First-principles data

Formula  System  Method  Remark  Result
bare CoSi2(111), ending in a Si-Co-Si trilayer  I atom (in I2Si; bonded to Si, and to Co of the surface) of reacted SiI4 (split into I2Si (on Co and Si) and 2 × I (on Co and Si)), coverage 0.91 per nm²  PBEsol ΔSCF on r2SCAN+rVV10 geometries  not checked against measurements; other products may be lower  I 3d5/2 BE shift (after adding the work function of the surface without adsorbates, reference: I attached to Si in SiI4 vapor) -1.25 eV
(101) face of alpha-cristobalite SiO2 carrying 4.9 hydroxyls per square nanometre as single silanols  I atom (bonded to Ga; accepting an H bond from O; one of 3 alike) of intact adsorbed GaI3, coverage 0.61 per nm²  PBEsol ΔSCF on r2SCAN+rVV10 geometries  not checked against measurements  I 3d5/2 core-level shift (CLS) from the line of I bound to Ga in gas-phase GaI3 -0.90 eV
TiO2(001) (anatase, hydroxylated, terminal OH at 4.7 nm⁻²)  I atom (in I2Ti; bonded to Ti; accepting an H bond from O; one of 2 alike) of the adsorbed product of the step O-H* + O-TiI3* → (O)2TiI2* + HI (earlier: TiI4 binds at O-H and loses I as HI), coverage 0.78 per nm²  PBEsol ΔSCF on r2SCAN+rVV10 geometries  not checked against measurements; the real surface's full reconstruction is left out; the product may have lower forms  core-level I 3d5/2 binding-energy shift (relative to I bonded to Ti in gaseous titanium tetraiodide) -1.08 eV